a-InGaZnO4 (6.9 OH/nm²), band of the Si-O stretch of O bonded to Ga and Si (one mode per cell) at the reacting site after the step O-SiH2(NEt2)* + H2O → O-SiH2(OH)* + HNEt2 (earlier: SiH2(NEt2)2 binds at O-H and loses NEt2 as HNEt2), 1.2 nm² supercell by rev-vdW-DF2 (remark: such values missed their lab check in r2SCAN+rVV10; one small patch, and a learned potential made the glass; the product may have lower forms) -> harmonic wavenumber 962 cm-1
a-SiO2 (4.1 OH/nm²), band of the bend of OH bonded to Si (mixed with the Si-O stretch of OH bonded to Si; the 3rd highest in wavenumber of 3 such; one mode per cell) at the reacting site after the step O-H* + SiMe3(NC4H8) → O-SiMe2(NC4H8)* + CH4, 1.5 nm² supercell by rev-vdW-DF2 (remark: such values missed their lab check in r2SCAN+rVV10; one small patch, and a learned potential made the glass; the product may have lower forms) -> harmonic wavenumber 1056 cm-1